PdAu$_{14}$In (Amm2), neutral vacant Au site (site 6 of 7), supercell of 32 atoms
functional: r2SCAN
mean outward relaxation of the nearest neighbours around the defect: -0.051 Å
largest displacement of a host atom: 0.082 Å

Ca$_{3}$Pt$_{2}$Ge$_{3}$ (P2$_{1}$/m), neutral vacant Ca site (9-fold site), supercell of 32 atoms
functional: r2SCAN
mean outward relaxation of the nearest neighbours around the defect: -0.014 Å
largest displacement of a host atom: 0.558 Å